Computed values

At the DFT (r2SCAN) level, Zn₂SnO₄ (P₄₁₂₂) doped to 1.5×10²¹ cm⁻³ with Si on the Sn sublattice (12.5% of sites) (periodic array of neutral dopants, at the undoped r2SCAN lattice, no spin-orbit coupling) (remark: not checked against measurements) shows a shift of the valence band edge on doping (aligned at the host's cores) of 0.028 eV, a spectral weight kept by the valence band edge of 95 %, a share of the valence band edge on Si of 0.0 %, a shift of the conduction band edge on doping (aligned at the host's cores) of 0.027 eV, a spectral weight kept by the conduction band edge of 99 % and a share of the conduction band edge on Si of 1.3 %. At the hybrid DFT (HSE06) level, an Os dopant on a Ti site in antiferrodistortive SrTiO₃ (charge 0, spin 1, about C1 symmetry) (remark: some of the distortion may be the host's own) shows a net spin on all the O atoms of 0.58 electrons, a net spin on all the Os atoms of 1.37 electrons, a net spin on all the Sr atoms of 0.01 electrons and a net spin on all the Ti atoms of 0.04 electrons. At the hybrid DFT (HSE06) level, an N atom (bonded to 2 Si at 1.73 to 1.76 Å and 1 Ga at 1.98 Å; 0.0 Å from the defect's centre; 1.3 Å into the amorphous Si3N4 from the interface at the Ga face (0001) of GaN) at an N dangling bond (backed by two Si and one Ga) (charge +1; 1.3 Å into the amorphous Si3N4 from the interface at the Ga face (0001) of GaN) in a stack of Si₃N₄ on polar-face GaN (remark: one small model of the interface; includes a wider rearrangement of the stack) shows an intrinsic-atomic-orbital (IAO) charge of N (ground state) of -0.99 e. According to DFT (r2SCAN), As1 In1 [F-43m] (in shear on (111) along [1-10], other stresses relaxed) has a volume change (at 1.4% shear strain) of 0.0 %, a volume change (at 3.5% shear strain) of 0.0 %, a volume change (at 7% shear strain) of -0.1 %, a volume change (at 10.5% shear strain) of -0.3 %, a volume change (at 14% shear strain) of -0.5 % and a volume change (at 17.5% shear strain) of -0.9 %. According to ωB97X-D3(BJ), the gas-phase insertion Si(CH3)3(N(CH3)2) + SiHCl → CH3N(CH3)Si(CH3)2SiHClCH3 has a Si-C distance (reacting bond in the first reactant) of 1.87 Å, a Si-C Mayer bond order (reacting bond in the first reactant) of 1.13 and a Hirshfeld charge on the Si in the first reactant of 0.41 e. At the rev-vdW-DF2 level, the band of the symmetric C-H stretch of CH3 bonded to N (the higher in wavenumber of 2 such; 3 modes per cell) at the reacting site after the step N-H* + Hf(NMe2)4 → N-Hf(NMe2)3* + HNMe2 on β-Si₃N₄(10-10) covered with NH₂ (4.5 nm⁻²) and NH (4.5 nm⁻²) (1.3 nm² cell) (remark: such values missed their lab check in r2SCAN+rVV10; the product may have lower forms) shows a harmonic wavenumber (intensity-weighted mean) of 2837 cm-1. At the HSE06 ΔSCF on r2SCAN+rVV10 geometries level, an I atom (bonded to Ge of the surface) of reacted SiH2I2 (split into H3IO2Si (with H2O2 from the slab, with no bond to the surface), H (on Ge) and I (on Ge)) on (OH + H)/Ge(100)-(2×1) (one pair per dimer, all OH on one side of the row) (coverage 0.78 per nm²) (remark: not checked against measurements; other products may be lower) shows a core-level I 3d5/2 binding-energy shift (relative to I bonded to Si in gaseous SiH2I2) of -2.25 eV. At the DD-RSH-CAM level, an interstitial Al atom in rock-salt PbS shows a distance from the Al atom to its nearest neighbour, S (charge +3) of 2.26 Å. According to DFT (r2SCAN), an O atom (bonded to 1 In and 2 Ga; 3.22 Å from the defect) at an O vacancy (charge +2; the missing O was bonded to 3 Ga; nearest metals Ga at 1.8 Å, Ga at 2.3 Å, Ga at 2.4 Å, Ga at 2.5 Å and In at 3.5 Å) in amorphous In-Ga-O with In:Ga = 1:5 (remark: such values missed their lab check; a learned potential made the glass) has a quadrupole coupling C_Q of ¹⁷O of 5.84 MHz and a field-gradient asymmetry η of 0.13. At the r2SCAN on HSE06 geometries level, a defect pair of an Al dopant on a Hf site and a La dopant on a Hf site in Hf1 O4 Zr1 [Pc] (polar orthorhombic phase, Hf and Zr in alternate (001) planes, charge -1, spin 1/2, about C1 symmetry, nucleus: O with 1 Al at 2.00 Å, 1 Hf at 2.08 Å, 1 O at 2.20 Å and 1 Zr at 2.22 Å, 2.2 Å from the atom with the most spin) (remark: this charge is never the stable one) shows a quadrupole coupling eQVzz/h of ¹⁷O of -4.82 MHz and a net spin on the atom (in its Voronoi cell) of 0.361 electrons. At the r2SCAN+rVV10 with HSE06 band edges level, a Ti dopant on a Sb site in Bi1 Sb1 Te3 [P2/m] (an ordered alloy, in the growth that favours it most, with chemical potentials relative to the elements of -2.07 eV for Ti and 0 eV for Sb) (remark: an unsure finite-size correction; not checked against measurements) shows a formation energy with Fermi level at valence band top (charge +1) of 0.33 eV, a formation energy with Fermi level at valence band top (charge 0) of 0.69 eV, a formation energy with Fermi level at valence band top (charge -1) of 1.36 eV and a formation energy with Fermi level in mid gap of 0.63 eV. At the r2SCAN+rVV10 level, antipolar o-ZrO₂ (Pbca) with 6.25% of cation sites occupied by Ge and 6.25% by Ce (stress-free, one quasi-random Zr28Ge2Ce2O64 cell) (remark: not checked against measurements) shows a calculated band gap (counting any defect levels) of 2.2 eV.